{"compound": "bare Cu(111)", "system": "MoCl5 adsorbed on a full inhibitor layer of 3-hexyne (bound by hexyne → C6H9* + ½ H2; 2.7 per nm²), less one molecule per cell,, 1.48 nm² cell", "method": "r2SCAN+rVV10", "remark": "the inhibitors move aside, over an unknown barrier", "shortest distance from the molecule's Cl to the surface's Cu [Å]": 2.32, "shortest distance from the molecule's Mo to the surface's Cu [Å]": 2.59, "Δz of the precursor's Mo from the undisturbed layer's top heavy atom, positive above it [Å]": -1.1, "Bader charge of the adsorbate [e]": -1.43}
{"compound": "Cu2O(100) with 5.6×10¹⁴ cm⁻² bridging OH (copper native oxide model)", "system": "MoCl5 adsorbed on a full inhibitor layer of butanethiol (bound by BuSH + OH* → C4H9S* + H2O; 5.6 per nm²), less one molecule per cell,, 1.43 nm² periodic slab model", "method": "r2SCAN+rVV10", "shortest distance from the molecule's Cl to the surface's Cu [Å]": 2.64, "shortest distance from the molecule's Mo to the surface's O [Å]": 2.16, "Δz of the precursor's Mo from the undisturbed layer's top heavy atom, positive above it [Å]": -2.8, "Bader charge of the adsorbate [e]": -0.99}